clean α-Al2O3(0001), surface Al atom (bonded to 3 O, and to O of the adsorbate; 0.5 Å above the adsorbate-free surface's top heavy atom) beside reacted acetic acid (split into C2H3O2 (on Al) and H (on O)), at a coverage of 0.73/nm² by HSE06 ΔSCF on r²SCAN+rVV10 geometries (remark: other products may be lower) → aluminum 2p3/2 core-electron binding energy shift (ΔCEBE) from the same level in the substrate 0.16 eV